DFT results

With r2SCAN+rVV10, we obtain for the band of the rock of NH2 bonded to Si (one mode per cell) at the reacting site before the step N-H* + SiMe3(NMe2) → N-SiMe3* + HNMe2 on α-cristobalite SiO2(101) with a surface NH2 density of 4.9 nm⁻² (1.6 nm² supercell) (remark: not checked against measurements; one of several forms of this termination) an infrared intensity (per cell, field normal to the surface) of 0.1 km/mol.

Calculations on the band of the rock of NH2 bonded to Si (6 modes per cell) on β-Si3N4(10-10) surface terminated with 4.5 NH2 and 4.5 NH per nm² (1.3 nm² supercell) with HSE06-D3(BJ) (remark: not checked against measurements) yield an infrared intensity (per cell, field normal to the surface) of 2.8 km/mol.

Calculations on the band of the rock of SiH3 bonded to Ge (4 modes per cell) at the reacting site after the step Si2H6(g) → SiH3* + SiH3* (at the two atoms of one dimer (bare Ge and bare Ge)) on Si(001)-2×1 with all other surface sites capped by H (2.4 nm² supercell) with r2SCAN+rVV10 (remark: not checked against measurements; this method's intensities are noisy on Si and Ge, and weak ones by twofold or more; the product may have lower forms) yield an infrared intensity (per cell, field normal to the surface) of 0.6 km/mol.

With PBEsol, we obtain for the band of the bend of OH bonded to two Hf (the lower in wavenumber of 2 such; one mode per cell) at the reacting site before the step O-H* + SiMe3Cl → O-SiMe3* + HCl on hydroxylated monoclinic HfO2(-111), with 2.3 terminal OH and 2.3 bridging OH per nm² (1.3 nm² cell) (remark: not checked against measurements) an infrared intensity (per cell, field normal to the surface) of 25 km/mol.